{"compound": "BiP4Sb3Te4", "space_group": "P1", "method": "LDA", "formation energy from the elements [eV/atom]": 0.2}